First-principles data

crystal, space group, system, lab value, theory, vacuum work function [eV]
CaSiGe(11-20) surface, No. 160, 7.8 Å thick film, -, r2SCAN+D3(BJ), 3.2
HfNi, -, "(010) slab, about 15 Å thick, with titanium in place of the outermost hafnium", -, PBE, 4.0
rock-salt TiN(0 0 1) surface, -, 8.5 Å thick film, TiN (Fm-3m): work function 3.74 eV (approximate value), PW91, 2.9
Sc2Ni2In(1 0 0) surface, No. 127, 7.1 Å thick film, -, r2SCAN, 3.4
D019 Ti3Sn(0001) surface, No. 194, 9.4 Å thick film, -, PBE, 4.3
ordered Hf0.5Zr0.5(11-20) surface, No. 187, 12.9 Å thick film, -, LDA, 2.8
ordered Hf0.5Ti0.5Si2(0 1 0) surface, No. 38, 3.6 Å thick film, -, PBE, 4.5
ordered Ta0.5Nb0.5N(1 0 0) surface, No. 44, 8.9 Å thick film, -, r2SCAN, 4.4